Simulation summary

[r2SCAN+rVV10] bare α-Al2O3(0001), N atom (bonded to 2 C and Si, and to Al of the surface; one of 2 alike) of intact adsorbed SiH2(NEt2)2, coverage 0.73 per nm² (remark: partly dissociated, with a bond stretched by over 18%): r(N-C) = 1.48 Å, r(N-Si) = 2.04 Å, r(N_ads–Al_surf) = 1.88 Å, vertical distance above the highest heavy atom of the adsorbate-free surface = 2.3 Å
[r2SCAN+rVV10] amorphous SiO2 surface with OH at an areal density of 4.1 nm⁻², N atom (in C5H15N2Si; bonded to 2 C and Si; accepting an H bond from O) of the adsorbed product of the step O-H* + SiMe2(NMe2)2 → O-SiMe(NMe2)2* + CH4, adsorbate coverage of 0.69 per nm² (remark: one small patch, and a learned potential made the glass; the surface is metastable, as it has a lower form; the product may have lower forms): r(N-C) = 1.47 Å, r(N-Si) = 1.76 Å, hydrogen-bond distance to the H of the donor O–H group = 1.75 Å, vertical distance above the highest heavy atom of the adsorbate-free surface = 1.2 Å